elementary step N₂H₄* → NH₂NH* + H* on Ru(101̄5) precovered with 1.8 cyclopentadienyl groups per nm², slab cell with a surface area of 1.69 nm²; optB88-vdW//rev-vdW-DF2 (remark: the same calculation in rev-vdW-DF2 missed its lab check on clean surfaces' barriers; any barrier to entering the layer is left out); apparent activation barrier, referenced to the gas-phase reactant -1.02 eV
CH₃CH(CH₃)OH(ad) → CH₃CH(CH₂)OH(ad) + H(ad) on EtCp/Ir(111) (EtCp precoverage 1.9 × 10¹⁴ cm⁻²), slab cell with a surface area of 1.61 nm²; RPBE//rev-vdW-DF2 (remark: any barrier to entering the layer is left out); apparent activation barrier, referenced to the gas-phase reactant 1.47 eV
dissociation of adsorbed MoCl₅ into adsorbed MoCl₄ and Cl on NH-precovered Mo(321) (10.8 NH per nm²), slab cell with a surface area of 1.11 nm²; r²SCAN+rVV10//rev-vdW-DF2 (remark: the same calculation in rev-vdW-DF2 missed its lab check on clean surfaces' barriers; the saddle has no imaginary mode on a rigid slab; the layer rearranges into a higher form than its reference, and a lower one may exist); apparent activation barrier, referenced to the gas-phase reactant -4.11 eV